Calculated properties

At the HSE06 hybrid DFT level, ordered CdS0.5Se0.5 (space group I4_1/amd) (external pressure of 2 GPa) shows a frequency of the lowest Γ-point optical mode (negative values denote imaginary frequencies) of 48.71 cm^-1.